The point defect Cd(Cu) in Zn3CuPt (C2/c) (1 in 6) was studied in PET-OMAD-S (machine-learned potential), where its substitutional energy equals 0.46 eV.
Within r²SCAN, the point defect Hf(Ti) (14-fold site) in ordered TiFe2Al0.5Ga0.5 (Pmma) (12.5% Hf) (remark: doubtful: the cells may be in different spin or electronic states, so their differences needn't come from the stated change) is found to have a DOS within ~0.4 eV of EF of 0.754 states/eV per atom, a spin polarisation of the electronic states near the Fermi level of -32.02 %, a M_tot per cell of 22.71 μ_B and a largest local spin magnetic moment μ_spin of 2.312 μ_B.
Within MACE-MPA-0+D3(BJ) (machine-learned potential), the point defect v(Te)× in a sheet of AlGeTe3 (40-atom cell, from the pure elements) is found to have a formation energy E_f of 0.65 eV.
Au4Pd2Ca(101) (I4/mmm) (12.7 Å film) was studied in HSE, where its calculated bandgap energy equals 0.00 eV.